First-principles data

amorphous SiO$_{2}$ bearing F, in a rearranged configuration, one impact of a neutral 25 eV Xe atom, at normal incidence, lateral offsets 0.56 Å from F (1.4 Å down from the top) and 0.92 Å from Si (2.3 Å down from the top), surface at 0 K; r2SCAN molecular dynamics (remark: the slab is thin for this impact; one trajectory, not a mean; a learned potential made the glass); largest depth attained by Xe along the inward normal from the uppermost host atom (negative above it): 2.71 Å